kesterite CZTSe
functional: r2SCAN
remark: doubtful: the gap is so narrow that the bands may be crossed or inverted
calculated smallest direct gap: 0.075 eV
observed: band gap = 1.0 eV (kesterite, approximate value)

Mg₂AgInSe₄ [I4̄2m, tetragonal], at p = 3 GPa
functional: r2SCAN
volume: 26 Å³ per atom

SrPdCl₆ [R3̄m, rhombohedral]
functional: r2SCAN
lowest optical phonon at the zone centre (negative if imaginary): -47.38 cm⁻¹

MgIrGa [I4mm], +1% biaxial strain in the (001) plane
functional: r2SCAN
lowest optical phonon at the zone centre (negative if imaginary): 162.5 cm⁻¹

BaMn₂SbAs [I4mm, tetragonal]
functional: PBEsol
remark: not the ground state
elastic constant C13: 52.69 GPa
elastic constant C33: 91.86 GPa
elastic constant C44: 49.56 GPa
largest spin moment on one atom: 2.125 μB
Poisson's ratio (Hill average): 0.265
longitudinal speed of sound in a polycrystal: 4.229 km/s

Ba₄B₂O₆BrCl [P3m1, trigonal]
functional: PBEsol
volume: 20 Å³ per atom

CsBeP [P6₃/mmc, hexagonal]
functional: PBEsol
remark: doubtful: the gap is so narrow that the bands may be inverted
hole mass (harmonic mean over directions): 0.412 m_e

Li2CoSnS4 [I-42m]
functional: PET-OMat-S (machine-learned potential)
formation energy: -0.7 eV per atom

CaRhCoP₂ [I4̄m2, tetragonal], shear strain of +3% between the [110] and [001] directions
functional: MACE-MPA-0 (machine-learned potential)
energy relative to the unstrained cell: 2.444 meV/atom
shear stress: 1.766 GPa

Cs₂KRbTe₂ [P4̄m2, tetragonal]
functional: r2SCAN+D3(BJ)-ATM
highest zone-centre vibration of the computed cell: 93.85 cm⁻¹
energy of mixing from CsRbTe and CsKTe in the F-43m structure: 0.371 meV/atom

Ca₂GeTe₂F₂ [P4̄m2, tetragonal]
functional: r2SCAN
formation energy: -2.2 eV per atom

Ca₂AuGa₃ [Cm, monoclinic], uniaxial strain ε = -2.4% along [001]
functional: SG4
density of states within about 0.2 eV of the Fermi level: 0.367 states/eV per atom
energy relative to the unstrained cell: 3.266 meV/atom
uniaxial stress, positive in tension: -2.177 GPa